Computed values

freestanding (101)-oriented tetragonal Hf0.5Zr0.5O2 (P42/nmc) thin film with a thickness of 6 cation layers, Miller indices for a 3.6 × 3.6 × 5.2 Å cell, alternating Hf and Zr planes, unpassivated, 1 Be_Hf + 1 V_O per 45 Å² cell, dopants in the surface cation layer
functional: one-shot HSE06 on r²SCAN+rVV10 orbitals and geometries
remark: not checked against measurements; the doped film is only metastable; the k-mesh can miss a band edge
depth of the valence band maximum below the vacuum level of the face near the dopants: 7.29 eV
ionisation energy of the far face: 7.38 eV
χ (dopant-side surface): 2.17 eV
χ (surface far from the dopants): 2.26 eV
computed electronic band gap (counting any surface states): 5.12 eV

monoclinic HfO2, C–Sc complex (C_O–Sc_Hf), charge +2, spin 1/2, on the O site with 3 Hf at a mean 2.08 Å, about C1 symmetry, nucleus: Sc with 6 O at 2.04 to 2.24 Å and 1 C at 2.65 Å, part of the defect, 2.65 Å from the atom with the most spin
functional: r²SCAN on HSE06 geometries
site spin magnetisation (Voronoi-cell integration): 0.002 electrons

loss of one H atom from adsorbed AlH(CH3)2Cl to the surface, forming Al(CH3)2Cl* and H*, on Al-terminated NiAl(100)
functional: harmonic transition-state theory on RPBE//rev-vdW-DF2
remark: a bond is so stretched that an adsorbate may be little more than its pieces
base-10 logarithm of the forward reaction rate constant in s⁻¹ at 200 °C: 6.6
base-10 logarithm of the forward reaction rate constant in s⁻¹ at 300 °C: 7.7
base-10 logarithm of the forward reaction rate constant in s⁻¹ at 400 °C: 8.6

an As vacancy near the interface of pseudomorphic Al0.25Ga0.75As on GaAs(001), 5.0 Å into the Al0.25Ga0.75As from interface 1, at a site bonded to 1 Al + 3 Ga
functional: hybrid DFT (HSE06)
remark: one site in one model
total spin magnetisation in charge state -2: 1 μ_B
shortest Al-Ga internuclear distance across the vacancy with the defect in charge state -2: 2.69 Å
Hirshfeld spin on the main spin-bearing atom, Ga, q = -2: 0.28 μ_B

a-In-Ga-O (cation ratio In:Ga = 1:5), O atom (of a hydroxyl; neighbours Ga at 1.90 Å (which has 4 O), In at 2.27 Å (6 O), In at 2.35 Å (6 O); H at 0.972 Å; 0.97 Å from the defect) at interstitial H (charge +1; as a hydroxyl; nearest metals Ga at 2.3 Å, In at 2.6 Å, Ga at 2.7 Å, In at 2.9 Å and In at 2.9 Å)
functional: r²SCAN ΔSCF
remark: a learned potential made the glass; without the cell's charged background, about 0.2 eV higher per unit of positive charge
O 1s chemical shift in binding energy, referenced to the average of all O sites in the defect-free film: 1.88 eV

hydroxylated rutile SnO2(110) (4.7 terminal OH nm⁻², 4.7 bridging OH nm⁻²), reaction O-ZnCl* + H2O → O-Zn(OH)* + HCl (co-reactant's ligand exchange; following O-H* + ZnCl2 → O-ZnCl* + HCl; the grafted Zn is bonded to one O and one OH of the surface), in-plane supercell area 1.29 nm²
functional: r²SCAN+rVV10
remark: sensitive to the slab's thickness
zero-point vibrational energy (ZPVE) correction to the adsorption energy of the reactant before it reacts: 0.07 eV

atomic Al adsorbed on Al/Ir-terminated IrAl(110) precovered with 7.8 Cl per nm², slab cell with a surface area of 1.02 nm²
functional: rev-vdW-DF2
remark: the surface itself rearranges; the layer rearranges into a higher form than its reference, and a lower one may exist; an adsorbed state may be short-lived
q_Bader(ads): 1.26 e
ΔWF on adsorption: -0.17 eV
highest harmonic wavenumber of the adsorbate: 314 cm⁻¹

AlN(10-10) with one OH on each top Al and one H on each top N, after 1.1 OH per nm² are replaced by Br, 0.93 nm² slab cell
functional: r²SCAN+rVV10
remark: the starting surface has a lower form
valence band edge of the top half of the slab, referenced to the vacuum level: -7.26 eV
LUMO energy of the top half of the slab with respect to the vacuum level: -2.17 eV

HCO adsorbed on the Ru(0001) surface precovered with 5.9 × 10^14 Cl atoms/cm², slab cell with a surface area of 1.02 nm²
functional: optB88-vdW//rev-vdW-DF2
remark: the same calculation in rev-vdW-DF2 missed its lab check on clean surfaces; an adsorbed state may be short-lived
weakening of adsorption relative to the clean surface (positive if weaker): 0.15 eV

Ge dangling bond with two Ge and one O back bonds near the Ge(001)/Al2O3 interface, 0.3 Å into the Ge from interface 2, the lower (001) face of Ge against Al2O3, total charge 0, reaction: Ge-H + H′2 → Ge-H′ + HH′
functional: HISS
remark: one path at one site in one model; not checked against measurements
relative energy of the initial configuration (zero: neutral passivated defect alone + gaseous H2): 0.27 eV
final-state energy relative to the isolated neutral passivated site and gas-phase H2: 0.27 eV

(101) surface of α-cristobalite SiO2 with a single-silanol density of 4.9 nm⁻², etch step (*O)3SiBr + HF(g) → (*O)3SiF + HBr(g) (HF replacing Br), A_cell = 1.63 nm²
functional: transition-state theory on r²SCAN+rVV10
remark: this method missed its lab check on barriers
log₁₀ of the surface reaction rate constant k (s⁻¹) from the adsorbed state at 25 °C: -14.4
log₁₀ of the surface reaction rate constant k (s⁻¹) from the adsorbed state at 250 °C: -2.9
log₁₀ of the surface reaction rate constant k (s⁻¹) from the adsorbed state at 600 °C: 3.2

Ga2O3 in the amorphous state, O atom (bonded to 3 Ga; 3.03 Å from the defect) at interstitial H (charge -1; as H on metal; nearest metals Ga at 1.5 Å, Ga at 2.5 Å, Ga at 2.8 Å, Ga at 3.0 Å and Ga at 3.2 Å)
functional: DFT (r2SCAN)
remark: not checked against measurements; a learned potential made the glass; usually not the lowest form at this charge; includes a lasting rearrangement of the glass; without the cell's charged background, about 0.2 eV higher per unit of positive charge; with the core hole its sign may differ
O 1s binding energy shift in the initial-state approximation, relative to the O mean in the pristine film: 0.15 eV
initial-state O 1s core-level binding energy shift relative to the same atom in the defect-free structure: -0.24 eV

amorphous In-Ga-Zn oxide (In:Ga:Zn = 2:1:1), O atom (of a hydroxyl; neighbours In at 2.12 Å (which has 6 O), In at 2.12 Å (6 O); H at 0.966 Å; 0.97 Å from the defect) at interstitial H (charge +1; as a hydroxyl; nearest metals In at 2.5 Å, In at 2.5 Å, Ga at 2.5 Å, Ga at 2.5 Å and In at 2.9 Å)
functional: LAK on r²SCAN geometries
remark: such values missed their lab check; a learned potential made the glass
¹⁷O C_Q: -6.80 MHz
η (EFG): 0.09

hydrolytic Si–N scission by the acid H3O⁺(aq) in a Si(NHSiH3)2(NH2)-NHSiH3 cluster representing silicon nitride, explicit solvation by 3 further H2O, 1 mol dm⁻³ etchant, by an associative mechanism
functional: ωB97M-V/SMD//B3LYP-D4
remark: this method missed its lab check
electronic energy of TS3 (2 H transfers) relative to the separated reactants: -66.9 kJ/mol

the reaction CH3OH* → CH3O* + H* on Ir(111) precovered with 1.9 hfac per nm², 1.61 nm² cell, hfac: hexafluoroacetylacetonate
functional: optB88-vdW//rev-vdW-DF2
remark: not checked against measurements
ΔE_rxn (species adsorbed separately): 0.36 eV

Th diffusion along the coincidence interface of Ir(111) with bcc Ta(110), 6:5 surface unit cells, twist angle 19.5°, in-plane strain in Ta of 0.8% and -1.3%
functional: RPBE
remark: the same calculation in r2SCAN missed its lab check; an idealized interface; may depend on the cell's width
Th–V pair migration energy along [-101] (Ir sites): 2.13 eV
Th–V pair migration energy along [1-21] (Ir sites): 2.13 eV

silicon vacancy (V_Si) in the vicinity of the Si(111)-SiO2 interface, 4.9 Å into the Si from interface 1, at a site bonded to 4 Si
functional: DFT (r2SCAN)
remark: one site in one model; one charge is only metastable; a nearby site is lower; a lower state of another sort isn't counted; the same calculation in HSE06 missed its lab check
(+1/0) charge transition level above the Si VBM: -0.14 eV

bare w-ZnO(10-10), F atom (in F5Mo; bonded to Mo; F-Mo 1.83 Å) of reacted MoF6 (split into F5MoO (with O from the slab, on Zn) and F (on Zn)), surface coverage 0.75 nm⁻²
functional: r²SCAN ΔSCF on r²SCAN+rVV10 geometries
remark: not checked against measurements; other products may be lower
ΔBE_initial(F 1s) vs. F bonded to Mo in MoF6(g): -1.19 eV

elementary step CH3C(O)CC(CH3)O* → CH3CCC(CH3)O* + O* on RhAl(110) (Al/Rh termination) precovered with 5.9 O nm⁻², slab cell with a surface area of 1.01 nm²
functional: RPBE//rev-vdW-DF2
remark: not checked against measurements; the surface itself rearranges
ΔE_rxn (species adsorbed separately): -0.08 eV

Sn atom dissolved interstitially in amorphous Ru72B28, optimized from starting points in the largest free-volume pockets, avg. over sites
functional: DFT (r2SCAN)
remark: not checked against measurements; a learned potential made the glass
solution energy with respect to elemental bulk Sn: 0.81 eV

Si(100)-(2×1), with one Cl on each dimer atom, etch step (*Ge)(*Si)(*SiCl)SiCl + Cl2(g) → (*Si)(*SiCl)SiCl2 + *GeCl (Cl2 breaking the Si-Ge back bond; Ge in place of one of the site's Si neighbours), 1.18 nm² cell
functional: r²SCAN+rVV10
Si–Cl distance of the newly created bond at the product geometry: 2.08 Å
Ge–Cl distance of the newly created bond at the product geometry: 2.26 Å

hafnon (HfSiO4), P–P complex (P_Si–P_Si), charge -1, spin 1/2, about C1 symmetry, nucleus: P with 4 O at 1.68 to 1.74 Å and 1 P at 2.23 Å, part of the defect and with the most spin
functional: PBEsol on HSE06 geometries
remark: this charge is never the stable one; the isotropic part lacks core polarization; in a test radical the isotropic part was over 25% off the all-electron value
isotropic hfcc a(³¹P): 2572 MHz
³¹P anisotropic hyperfine coupling constant b (A∥ = a + 2b): 106 MHz

a single Sb adatom at a close-packed step of W(110)
functional: r²SCAN+rVV10
remark: this method missed its lab check on barriers; the slab's magnetism may be an artefact
activation energy for adatom hopping on the upper terrace: 0.711 eV
barrier to adatom hopping along the ascending step edge, on the lower terrace side: 0.557 eV
step-descent barrier by hopping, from the upper step edge: 0.817 eV
ΔEES for the hopping mechanism, ETS(descent) − ETS(terrace): 0.387 eV
push-out barrier for step descent, from the upper edge: 1.698 eV
ΔEES for the exchange mechanism, ETS(descent) − ETS(terrace): 1.269 eV

surface reaction SiH2CH2CHCH2(a) → CH2CHCH2(a) + SiH2(a) on NiSi(010) terminated by both Ni and Si atoms (cell with b < a < c)
functional: r²SCAN+rVV10//rev-vdW-DF2
remark: not checked against measurements
ΔE_rxn (species adsorbed separately): -0.21 eV

GaN, layered hexagonal, buckling suppressed by constraint, cation-site dopants Mg (8.33%) and Zr (8.33%), film constrained in plane to the (0001) net of the wurtzite phase, equibiaxial strain +2%, alloy modeled by one Ga40Mg4Zr4N48 SQS
functional: DFT (r2SCAN)
remark: not checked against measurements
film energy relative to the wurtzite-type film: 342.2 meV per formula unit

Ca-substituted wurtzite ZnO (8.33% cation-site substitution), biaxially strained (-2%) (0001) film, single Zn44Ca4O48 SQS, coherent polarization reversal through the layered hexagonal phase
functional: HSE06 on r²SCAN+rVV10 geometries
computed electronic band gap (at the transition state): 2.82 eV

amorphous In-Zn oxide (In:Zn = 1:5), In atom (bonded to 5 O; to 6 O without the defect; 2.26 Å from the defect) at an O vacancy (charge +2; the missing O was bonded to 1 In and 3 Zn; nearest metals Zn at 2.2 Å, In at 2.3 Å, Zn at 2.3 Å, Zn at 2.5 Å and Zn at 3.3 Å)
functional: DFT (r2SCAN)
remark: not checked against measurements; a learned potential made the glass; without the cell's charged background, about 0.2 eV higher per unit of positive charge; with the core hole its sign may differ
In 1s binding energy shift in the initial-state approximation, relative to the In mean in the pristine film: 0.40 eV
initial-state In 1s core-level binding energy shift relative to the same atom in the defect-free structure: 0.64 eV

Si3N4 on the polar faces of GaN, N dangling bond (backed by two Si and one Ga) (charge 0; spin moment 1 μB; 1.1 Å into the amorphous Si3N4 from the interface at the Ga face (0001) of GaN; nearest its centre are N at 0.0 Å, Si at 1.8 Å and Si at 1.8 Å) in a stack
functional: PBEsol on HSE06 geometries
remark: atoms' shifts narrowly missed their lab check; one small model of the interface
defect-induced initial-state N 1s core-level shift for one atom 2.8 Å from the defect center: -0.04 eV
initial-state ΔBE(N 1s) due to the defect (avg. of 2 atoms, lower ΔBE of 2 site types 2.9 Å from defect center): -0.07 eV
defect-induced N 1s XPS binding energy shift in the initial-state approximation for the one atom of the higher-valued of 2 types located 2.9 Å from the center of the defect: 0.00 eV
defect-induced initial-state N 1s core-level shift for one atom 3.0 Å from the defect center: -0.03 eV
defect-induced initial-state Si 2p core-level shift for one atom 3.1 Å from the defect center: 0.01 eV
defect-induced initial-state N 1s core-level shift for one atom 3.1 Å from the defect center: -0.04 eV

P diffusion in bulk Rh
functional: DFT (PBEsol)
remark: the same calculation in r2SCAN missed its lab check
activation energy for diffusion (including any defect formation energy): 2.51 eV

hfac⁺ (rearranged) + SiCl3 + 2 e⁻ dissociative-ionization channel of e⁻ + SiCl3(hfac) in the gas phase, hfac: hexafluoroacetylacetonato
functional: ωB97M-V//ωB97X-D3(BJ)
remark: not checked against measurements
reaction threshold energy from thermochemistry at 0 K: 14.28 eV

amorphous Al2O3/amorphous In3GaZn2O8 heterostructure, O vacancy (charge 0; 0.6 Å into the amorphous In3GaZn2O8 from the interface; nearest its centre are Al at 1.6 Å, In at 1.8 Å and Ga at 2.4 Å) in a stack
functional: PBEsol on HSE06 geometries
remark: atoms' shifts narrowly missed their lab check; one small model of the interface
defect-induced initial-state Al 2p core-level shift for one atom 1.6 Å from the defect center: 0.66 eV
defect-induced initial-state In 3d core-level shift for one atom 1.8 Å from the defect center: 0.06 eV
defect-induced initial-state Ga 2p core-level shift for one atom 2.4 Å from the defect center: 0.29 eV
defect-induced O 1s XPS binding energy shift in the initial-state approximation for an atom located 2.6 Å from the center of the defect, ranked 3rd of the 3 types there in descending order of value: 0.10 eV
initial-state O 1s BE shift due to the defect for the atom with the 2nd highest of 3 distinct values 2.6 Å from its center: 0.20 eV
initial-state ΔBE(O 1s) due to the defect (single atom, highest ΔBE of 3 site types 2.6 Å from defect center): 0.37 eV

4H-SiC, Si–F complex (Si_C–F_i), 4H phase, q = +3, C lattice site with 4 C–Si distances of 1.89 Å
functional: DFT (r2SCAN)
remark: such values missed their lab check
initial-state C 1s core-level binding energy shift relative to the pristine crystal for an atom 2.4 Å from the defect center: 2.78 eV
initial-state chemical shift of the C 1s binding energy with respect to the defect-free host, averaged over 2 atoms located 2.8 Å from the center of the defect: 1.23 eV
initial-state chemical shift of the C 1s binding energy with respect to the defect-free host, averaged over 2 atoms located 3.2 Å from the center of the defect: 0.95 eV
initial-state chemical shift of the C 1s binding energy with respect to the defect-free host, averaged over 2 atoms located 3.3 Å from the center of the defect: 1.04 eV
initial-state C 1s core-level binding energy shift relative to the pristine crystal for an atom 3.5 Å from the defect center: 1.33 eV
initial-state C 1s core-level binding energy shift relative to the pristine crystal for an atom 4.4 Å from the defect center: 2.30 eV